First-principles data

[DFT (PBEsol)] SnGe2Si3C2 (Pm, No. 6): reflectance at 589 nm = 44.37 %, refractive index at 589 nm = 3.717, extinction coefficient at 589 nm = 2.116, refractive index at 193 nm = 1.123, extinction coefficient at 193 nm = 2.688